{"formula": "otherwise unpassivated Ge(001)-(2×1)", "case": "reaction SiH2CH3* → SiH2* + CH3* (decomposition of an adsorbed fragment; the group's CH3 moves to a surface Ge atom that is two bonds from its site, and its Si atom bonds to a surface Ge atom that is two bonds from its site) at the two atoms of one dimer (Ge-SiH2CH3 and Ge-H), 2.56 nm² surface cell", "xc": "HSE06-D3(BJ)//r2SCAN+rVV10", "remark": "not checked against measurements; a state with two lone dangling bonds may have a lower, spin-polarized form", "energy of the products relative to the reactants [eV]": 0.35}